Calculated properties

parallel bilayer of GaS with its upper layer shifted 5/12 of the cell's long diagonal from AbbA AbbA stacking, under a vertical pressure of 2 GPa, sites lettered from the bottom, anions in capitals, AbbA BccB is at 1/3 / r2SCAN+rVV10 (remark: not checked against measurements) / ΔE (ΔH) relative to AbbA BccB stacking: 15.50 meV per unit cell / interlayer separation measured between the facing planes of atoms: 2.977 Å / ΔV (top vacuum − bottom vacuum): -13.4 mV
bilayer GaSe, parallel, AbbA/AbbA stacking, compressive normal stress of 2 GPa across the layers, letters run bottom to top, capital letters denote anions / r2SCAN+rVV10 (remark: not checked against measurements) / ΔE (ΔH) relative to AbbA BccB stacking: 161.52 meV per unit cell / interlayer separation measured between the facing planes of atoms: 3.617 Å